DFT results

* hydrogen-free silicon oxycarbide glass with 9 atomic percent carbon (simulated as Si42C10O64), reaction Si-C + HF → Si-F + H-C of one molecule with one Si-C bond, at one 1.98 Å bond picked for a low product, with the attacked Si bonded to 3 O and 1 C, and the leaving C to 4 Si at angles of 108°, 108° and 120° to the bond, at the transition state: r²SCAN+rVV10 (remark: the glass is a bond-switching model) partial-Hessian imaginary frequency (remaining host atoms fixed) 213 cm-1, Si···C separation of the attacked centre and the leaving atom 2.32 Å, d(Si–F) between the attacked atom and the F from the molecule 2.17 Å, interatomic distance between the reacting molecule's F and the migrating H 1.02 Å, C(leaving)–H(transferred) distance 1.53 Å
* a-SiC:H (42 at.% H, Si40C44H60), reaction Si-Si + H2O → Si-OH + H-Si of one molecule with one Si-Si bond, at one 2.39 Å bond picked for a low transition state, with the attacked Si bonded to 2 C and 2 Si, and the leaving Si to 1 H, 2 C and 1 Si at angles of 98°, 116° and 116° to the bond, at the transition state: r²SCAN+rVV10 (remark: the glass is a bond-switching model) partial-Hessian imaginary frequency (remaining host atoms fixed) 347 cm-1, distance between the attacked and leaving Si atoms 2.96 Å, d(Si–O) between the attacked atom and the O from the molecule 1.89 Å, interatomic distance between the reacting molecule's O and the migrating H 1.06 Å, Si(leaving)–H(transferred) distance 2.06 Å